Simulation summary

r²SCAN+rVV10 predicts that an individual Re atom on the (110) surface of Mo has a shortest distance to an Mo atom at the most stable adsorption site of 2.37 Å, a vertical adatom height in the most favourable adsorption site, referenced to the clean surface's outermost atom of 1.77 Å, a net Bader charge at the lowest-energy adsorption site of -0.56 e and a magnitude of the adatom's Hirshfeld magnetic moment (spin only) at the lowest-energy site of 0.00 Bohr magnetons.
rev-vdW-DF2 gives an isolated V adatom on clean β-Mo2N(001) an adatom–Mo bond length (shortest) at the lowest-barrier diffusion transition state of 2.15 Å, a height above the topmost atom of the clean surface at the saddle point of the lowest-barrier hop of 1.23 Å, a q_Bader at the saddle point of the easiest hop of 0.51 e and an adatom spin moment magnitude (Hirshfeld) at the lowest-barrier hopping saddle point of 0.00 Bohr magnetons.